DFT results

[HSE06+SOC] Ag₃TaSe₂S₂ [Cmm2], p-type transport: S at carrier concentration 1e+18 cm⁻³ and T = 300 K = 482 μV K⁻¹, S at carrier concentration 1e+19 cm⁻³ and T = 300 K = 291 μV K⁻¹, S at carrier concentration 1e+20 cm⁻³ and T = 300 K = 154 μV K⁻¹, S at carrier concentration 1e+21 cm⁻³ and T = 300 K = 69 μV K⁻¹
[r²SCAN] wurtzite-stannite Cu₂HgSiSe₄: maximum thickness-shear electromechanical coupling coefficient k² = 1.2 %, largest effective transverse piezoelectric coefficient of a clamped film = 0.34 C/m2, maximum thin-film energy harvesting figure of merit = 0.7 GPa
[r²SCAN+SOC] La₂MoO₆ [I4₁/acd], electrons in the conduction band: S at carrier concentration 1e+18 cm⁻³ and T = 600 K = -731 μV K⁻¹, S at carrier concentration 1e+19 cm⁻³ and T = 600 K = -533 μV K⁻¹, S at carrier concentration 1e+20 cm⁻³ and T = 600 K = -335 μV K⁻¹, S at carrier concentration 1e+21 cm⁻³ and T = 600 K = -147 μV K⁻¹
[r²SCAN+SOC] Sr₂Ca₂As₂O [I4/mmm], p-type transport: maximum S²σ/τ at 300 K = 6.9 ×10¹⁰ W/(m K² s), maximum S²σ/τ at 600 K = 18 ×10¹⁰ W/(m K² s), maximum S²σ/τ at 900 K = 31 ×10¹⁰ W/(m K² s)